DFT results

clean W(110) vs. amorphous SiO$_2$ with 4.1 OH/nm², initial uptake of WCl5 after the inhibitor aniline (100 Pa; a full layer wherever it stays), precursor partial pressure 10 Pa by transition-state theory on optB88-vdW//r2SCAN+rVV10 (no better than guessing on published processes) (remark: r2SCAN+rVV10 missed its lab check on sticking probabilities; first steps on ideal surfaces, not a film's selectivity; one patch of a glass that a learned potential made; the slab has a lower form; this approach missed its lab check on selectivity; uptake on W(110) may be too high) => lg of the substrate-to-substrate uptake rate ratio, W(110) divided by SiO$_2$, T = 250 °C 0.1, lg of the substrate-to-substrate uptake rate ratio, W(110) divided by SiO$_2$, T = 400 °C 0.7, lg of the substrate-to-substrate uptake rate ratio, W(110) divided by SiO$_2$, T = 550 °C 1.2